{"formula": "hexagonal GdZnTl(10-12) surface", "sg": "P63/mmc, no. 194", "case": "ZnTl termination above 2 Gd", "xc": "r²SCAN", "specific surface energy [J/m²]": 0.91}
{"formula": "ScBi2", "sg": "I4/mmm", "xc": "r2SCAN+rVV10", "computed monolayer band gap [eV]": 0.00}
{"formula": "tetragonal DyOs2Si2", "sg": "I4/mmm, no. 139", "case": "neutral Dy vacancy (V_Dy), Dy-rich growth conditions", "xc": "r²SCAN", "E_form [eV]": 5.20}
{"formula": "hexagonal CaCu5(10-10) surface", "sg": "P6/mmm, no. 191", "case": "Cu termination above 2 Cu and, on the other side, CaCu termination above Cu", "xc": "r²SCAN", "average surface energy of the two slab faces [J/m²]": 1.27, "average of the principal surface stresses (mean of both faces, tension positive) [N/m]": 1.1}
{"formula": "orthorhombic Ba2ZnAs2(010) surface", "sg": "Ibam, no. 72", "case": "Ba termination above As, from the bulk band edges", "xc": "HSE06", "electron affinity (EA) [eV]": 1.74}
{"formula": "Sc2Ti2SbAs", "sg": "I4mm", "case": "(001) surface, ending in Sc over Sb", "xc": "r²SCAN", "E_vac − E_F [eV]": 2.53}
{"formula": "monoclinic ZrO2", "sg": "P21/c", "case": "Ge on Zr's site next to a vacancy of Zr", "xc": "HSE06", "remark": "the host may rearrange around Ge_Zr–v_Zr(-2)", "defect magnetic moment μ in the q = -2 state [μB]": 0}
{"formula": "orthorhombic BaGe2O5", "sg": "Cmce, no. 64", "case": "F substituting for O (F_O), site 8e, (x, y, z) = (0.25, 0.25, 0.25), μ limit with the lowest defect E_form", "xc": "r2SCAN with HSE06 band edges", "defect formation energy E^f for a mid-gap Fermi level [eV]": -0.39}
{"formula": "rhombohedral Ba3(BO3)2(0001) surface", "sg": "R-3c, no. 167", "case": "BO3 termination above 3 Ba, from the bulk band edges", "xc": "HSE06", "ionization energy [eV]": 5.17}
{"formula": "La2ZnO4", "sg": "C2/m", "case": "(010) surface, ending in La2ZnO4 over La2ZnO4, from the bulk band edges", "xc": "HSE06", "electron affinity (EA) [eV]": 0.57}
{"formula": "rhombohedral BaMg(CO3)2(0001) surface", "sg": "R-3m, no. 166", "case": "half a plane of Ba termination above CO3", "xc": "r²SCAN", "specific surface energy [J/m²]": 0.74}
{"formula": "w-AlN", "case": "Ga–Mg defect pair (Ga_Al–Mg_Al)", "xc": "HSE06", "complex binding energy ((Ga_Al–Mg_Al)^{0} formed from Ga_Al^{0} + Mg_Al^{0}, isolated defects minus complex) [eV]": 0.02, "complex binding energy ((Ga_Al–Mg_Al)^{-} formed from Ga_Al^{0} + Mg_Al^{-}, isolated defects minus complex) [eV]": -0.02}
{"formula": "tetragonal Ga3AlP4(110) surface", "sg": "I-42m, no. 121", "case": "GaAlP2 termination above Ga2P2, from the bulk band edges", "xc": "HSE06", "ionization energy [eV]": 5.84}
{"formula": "β-ThCl4", "case": "O substituting for Cl (O_Cl)", "xc": "DD-RSH-CAM", "ε(−/+) − E_v [eV]": 1.95, "E_c − ε(−/+) [eV]": 4.82}
{"formula": "4H-SiC", "case": "N–vacancy defect pair (N_C–V_Si)", "xc": "HSE06", "remark": "N_C–v_Si can rearrange into a lower defect; v_Si can rearrange into a lower defect", "complex binding energy (Fermi level at the valence band maximum, isolated defects minus complex) [eV]": 0.48, "complex binding energy (Fermi level in the middle of the gap, isolated defects minus complex) [eV]": 1.86, "complex binding energy (neutral pair from neutral constituents, isolated defects minus complex) [eV]": 3.59}
{"formula": "rhombohedral B6O(0001) surface", "sg": "R-3m, no. 166", "case": "3 B termination above 3 B, from the bulk band edges", "xc": "HSE06", "ionization energy [eV]": 7.81}